Simulation summary

NiSn2 (space group Cmce, #64) / DFT-r2SCAN / electronic density of states N(EF) with SO coupling: 0.39 per eV per atom
Fe2Pt (space group C2/m, #12) / DFT-r2SCAN / electronic density of states N(EF) with SO coupling: 0.68 per eV per atom / atomisation energy per atom including spin-orbit effects: 4.97 eV/atom
RbAu3Ga2 (space group Pnma, #62) / DFT-r2SCAN / electronic density of states N(EF) with SO coupling: 0.29 per eV per atom
LaPtGa2Al (space group Imm2, #44) / DFT-r2SCAN / electronic density of states N(EF) with SO coupling: 0.45 per eV per atom
Ti6Rh5Au (space group Immm, #71) / DFT-r2SCAN / electronic density of states N(EF) with SO coupling: 0.90 per eV per atom
Sc3Te4 (space group R3m, #160) / r2SCAN+rVV10 / electronic density of states N(EF) with SO coupling: 0.34 per eV per atom
CrPt2Au (space group P4/mmm, #123) / DFT-r2SCAN / electronic density of states N(EF) with SO coupling: 0.60 per eV per atom
MoPt2Cu (space group Pmmm, #47) / DFT-r2SCAN / electronic density of states N(EF) with SO coupling: 0.58 per eV per atom